Computed values

formula  space group  theory  remark  net moment [μB/atom]
hexagonal SrAgSn  P6_3/mmc, hexagonal  r²SCAN+rVV10  -  0.15
tetragonal SrIr2Ge2  I4/mmm, tetragonal  GGA-PBEsol  -  0.00
cubic Y2PtZn  Fm-3m, cubic  GGA-PBEsol  -  0.00
monoclinic TlDyP2Se6  P2_1, monoclinic  r²SCAN+rVV10  4f moments left out  0.00